| Crystal | Case | Theory | Remark | E_seg at the most stable site (reference: most stable site in bulk Ir, negative = bound) [eV] |
|---|---|---|---|---|
| Ti at the Σ3 (112)[1-10] symmetric tilt grain boundary in fcc Ir | 1.38 solute atoms per nm² | DFT-PBEsol | the same calculation in r2SCAN missed its lab check; the solute's site lies off the boundary plane | 0.09 |